Co on the Mg site (CoMg) in ilmenite-type magnesium metagermanate in R-3 (12.5% Co doping) was studied in DFT (PBEsol), where its net spin magnetisation per cell equals 3 μB and its max. atomic spin moment ms equals 2.498 μB.

A neutral O vacancy (4-fold site) in ScNiAlO4 in Imma (28-atom cell) was studied in r2SCAN+rVV10 (remark: not the ground state), where its net spin magnetisation per cell equals 8 μB and its max. atomic spin moment ms equals 1.666 μB.

Within DFT (r2SCAN), Na substituting for Mg in MgO2 in Pa-3 (1 in 16) is found to have a net spin magnetisation per cell of 1 μB and a max. atomic spin moment ms of 0.061 μB.

Ga on the Al site (GaAl) in Al1 Mn1 S4 Y1 in Imma (1/4 substitution) was studied in DFT-LDA (remark: not the ground state; doubtful: the moment doesn't fit the electron count, so bands are partly filled on this k-mesh), where its net spin magnetisation per cell equals 19.37 μB and its max. atomic spin moment ms equals 4.125 μB.

Within EV93, neutral Mg on the La site (MgLa) in La2 Mg1 O6 Ti1 in C2/m (30-atom supercell) is found to have a net spin magnetisation per cell of 0.997 μB and a max. atomic spin moment ms of 0.384 μB.

Ga on the Pb site (GaPb) in pyrite-type lead dioxide (1/8 substitution) was studied in DFT (r2SCAN), where its net spin magnetisation per cell equals 1.031 μB and its max. atomic spin moment ms equals 0.145 μB.

Ti substituting for Ga (site 1 of 2) in InGa2Sb3 in Cc (1 in 12) was studied in r2SCAN+rVV10, where its net spin magnetisation per cell equals 1 μB and its max. atomic spin moment ms equals 0.927 μB.

Within DFT-LDA, a neutral O vacancy defect (VO) (site 1 of 2) in Cr2 O8 Pb1 Tl2 in R-3m (26-atom supercell) is found to have a net spin magnetisation per cell of 0.000 μB and a max. atomic spin moment ms of 0.000 μB.

Within r2SCAN+rVV10, a neutral Ba vacancy defect (VBa) (site 1 of 2) in Ba3 Fe2 Nb1 O9 in P-3m1 (30-atom supercell) is found to have a net spin magnetisation per cell of 16.1 μB and a max. atomic spin moment ms of 3.469 μB.

Within r2SCAN+rVV10, Se on the I site (SeI) in iodine monochloride in Cmcm (1/16 substitution) is found to have a net spin magnetisation per cell of 1 μB and a max. atomic spin moment ms of 0.532 μB.

Within DFT (r2SCAN), Ag on the Zn site (AgZn) (site 7 of 7) in Hg1 S7 Te1 Zn7 in Pm (1/14 substitution) (remark: doubtful) is found to have a net spin magnetisation per cell of 0.333 μB and a max. atomic spin moment ms of 0.070 μB.

Within hybrid DFT (HSE06), Sb on the Te site (SbTe) (site 7 of 8) in Hg10 S1 Se1 Te8 in P1 (1/16 substitution) (remark: doubtful) is found to have a net spin magnetisation per cell of 0.000 μB and a max. atomic spin moment ms of 0.000 μB.

Within DFT (r2SCAN), a neutral Ba vacancy in Ba2MgUO6 in Fm-3m (40-atom cell) is found to have a net spin magnetisation per cell of 2 μB and a max. atomic spin moment ms of 0.075 μB.

Within DFT (r2SCAN), a neutral Ga-on-Te antisite in MgGaAlSe3Te in P1 (35-atom cell) is found to have a net spin magnetisation per cell of 0.999 μB and a max. atomic spin moment ms of 0.207 μB.

Within AM05, Sn substituting for Sb in K2CaCdSb2 in P-4m2 (1 in 8) is found to have a net spin magnetisation per cell of 1 μB and a max. atomic spin moment ms of 0.360 μB.

Within DFT (PBEsol), Si on the B site (SiB) in Al1 B1 Li2 S4 in I-4 (1/8 substitution) (remark: doubtful: the moment doesn't fit the electron count, so bands are partly filled on this k-mesh) is found to have a net spin magnetisation per cell of 0.750 μB and a max. atomic spin moment ms of 0.144 μB.